First-principles data

Formula  Space group  System  Theory  Remark  Sb–As bond-stretching stiffness for each of the 4 As atoms closest to Sb [eV/Å²]
cubic BAs  F-43m, no. 216  B-site Sb, neutral charge state  HSE06 hybrid DFT  rough, as its electronic state depends on the k-points; rough, as an atom is too loosely held to be harmonic; the force constants are rough  10.6